Task: estimate the r2SCAN result for Sc3Ta2NbC6 (C2/m).
Answer: CIELAB lightness L* 73, color coordinate a* -1, CIELAB b* (+ yellow, − blue) 4 and C* (CIELAB color) 5

Q: What does r2SCAN+rVV10 shifted to the HSE06 gap give for RbAgNpCl6 (P-31c)?
A: The optical absorption edge at 1 μm⁻¹ (direct transitions only) is 2.92 eV, the calculated absorption threshold measured from the band-gap energy is 0.05 eV, the optical absorption edge at 10 μm⁻¹ (direct transitions only) is 4.15 eV, the absorption coefficient at 589 nm from direct transitions is 0.00 per μm and the maximum theoretical PV efficiency for a 0.5-micrometer-thick absorber (direct absorption only) is 4.4 %.

Task: estimate the r2SCAN result for Cu6Zn2Ga (C2/m).
Answer: elastic constant C11 210 GPa, elastic constant C12 125 GPa, elastic constant C13 92.0 GPa, elastic constant C22 177 GPa, elastic constant C23 119 GPa and elastic constant C33 211 GPa

Task: estimate the r2SCAN result for YRh2Zn3 (Cmcm).
Answer: bulk resistivity times mean free path along the axis where the product is largest 26.9 ×10⁻¹⁶ Ω m²